Calculated properties

Crystal	Symmetry	System	Theory	Result	expt.
Be2CaN2	P4/mbm, No. 127	-	DFT-r2SCAN	calculated density 2.66 g cm⁻³; energy relative to competing phases 43 meV per atom; atomisation energy per atom 5.08 eV atom⁻¹	-
NaClO2	C2/c	-	DFT-r2SCAN	calculated density 2.55 g cm⁻³; energy relative to competing phases 339 meV per atom; atomisation energy per atom 2.74 eV atom⁻¹	density = 2.5 g/cm³
IrOs2TaTi2	P-3m1, No. 164	-	DFT-PBE	calculated density 15.26 g cm⁻³; energy relative to competing phases 116 meV per atom; atomisation energy per atom 7.69 eV atom⁻¹; density of states at the Fermi energy 1.43 per eV per atom	-
Ni2ReTa2	I4/mmm, No. 139	-	DFT-r2SCAN	calculated density 15.53 g cm⁻³; energy relative to competing phases 21 meV per atom; atomisation energy per atom 6.93 eV atom⁻¹; density of states at the Fermi energy 0.42 per eV per atom	-
Mg2Pd3Zn2Pb	P63/mmc	-	DFT-r2SCAN	calculated density 8.64 g cm⁻³; atomisation energy per atom 3.08 eV atom⁻¹; density of states at the Fermi energy 0.34 per eV per atom	-
TiCrO4	I4_1md, No. 109	-	r2SCAN+U	calculated density 4.55 g cm⁻³; density of states at the Fermi energy 0.037 per eV per atom	-
NbTiSrKO6	Pmn2_1, No. 31	-	DFT-r2SCAN	calculated density 4.84 g cm⁻³; atomisation energy per atom 6.19 eV atom⁻¹	-
Tc2Ti2Ba3O11	Cmm2, No. 35	-	DFT-r2SCAN	calculated density 6.36 g cm⁻³; energy relative to competing phases 32 meV per atom; atomisation energy per atom 6.11 eV atom⁻¹	-
manganous chloride	I-42d, No. 122	-	r2SCAN+U	calculated density 2.47 g cm⁻³; energy relative to competing phases 79 meV per atom	MnCl2 (C19, R-3m): density = 2.977 g/cm³
Na2MnSnTe4	C2	-	r2SCAN+rVV10	calculated density 4.67 g cm⁻³; energy relative to competing phases 30 meV per atom; atomisation energy per atom 3.03 eV atom⁻¹	-
W12P7	P-6	-	DFT-PBE	calculated density 14.48 g cm⁻³; energy relative to competing phases 170 meV per atom; atomisation energy per atom 6.72 eV atom⁻¹; density of states at the Fermi energy 0.50 per eV per atom	-
Fe4BaO7	Pmmn, No. 59	-	r2SCAN+U	calculated density 4.90 g cm⁻³	-
CoYSi	P4/nmm, No. 129	nonmagnetic calculation	DFT-r2SCAN	calculated density 5.55 g cm⁻³; atomisation energy per atom 5.20 eV atom⁻¹; density of states at the Fermi energy 0.43 per eV per atom	-
RhO(OH)	Pmn21	-	DFT-r2SCAN	calculated density 6.85 g cm⁻³; atomisation energy per atom 4.38 eV atom⁻¹	-
Fe3Cs4F10	Cmce, No. 64	-	r2SCAN+U	calculated density 4.58 g cm⁻³; energy relative to competing phases 8 meV per atom	-
caesium triborate	Cc, No. 9	-	DFT-r2SCAN	calculated density 3.35 g cm⁻³; energy relative to competing phases -19 meV per atom; atomisation energy per atom 6.31 eV atom⁻¹	CsB3O5 (P212121): density = 3.357 g/cm³ (single crystal, calculated from X-ray cell)
NiMn2Ba2Sb4	P4mm, No. 99	-	DFT-r2SCAN	calculated density 6.29 g cm⁻³; atomisation energy per atom 3.53 eV atom⁻¹; density of states at the Fermi energy 0.305 per eV per atom	-
AcTaO4	Cmc21	-	DFT-r2SCAN	calculated density 9.18 g cm⁻³; energy relative to competing phases -86 meV per atom; atomisation energy per atom 7.34 eV atom⁻¹	-
Cd(OH)2·H2O	Pmn2_1, No. 31	-	r2SCAN+D3	calculated density 3.95 g cm⁻³; energy relative to competing phases 8 meV per atom	-
triiron silicide	Pm-3m, No. 221	-	DFT-r2SCAN	calculated density 6.98 g cm⁻³; atomisation energy per atom 4.87 eV atom⁻¹; density of states at the Fermi energy 0.48 per eV per atom	Fe3Si (D0_3, Fm-3m): density = 7.182 g/cm³ (X-ray)
BeIrOsTa	F-43m, No. 216	-	DFT-r2SCAN	calculated density 17.08 g cm⁻³; atomisation energy per atom 7.26 eV atom⁻¹; density of states at the Fermi energy 0.01 per eV per atom	-
LaTa4B4	Immm	-	DFT-PBE	calculated density 12.14 g cm⁻³; energy relative to competing phases 215 meV per atom; atomisation energy per atom 7.38 eV atom⁻¹; density of states at the Fermi energy 0.66 per eV per atom	-
Sn2Cs7I8Br3	P4/mmm, No. 123	-	r2SCAN+rVV10	calculated density 4.65 g cm⁻³; energy relative to competing phases 70 meV per atom; atomisation energy per atom 2.87 eV atom⁻¹	-
PbPtMgGd	F-43m, No. 216	-	r2SCAN+rVV10	calculated density 11.28 g cm⁻³; atomisation energy per atom 4.32 eV atom⁻¹; density of states at the Fermi energy 0.339 per eV per atom	-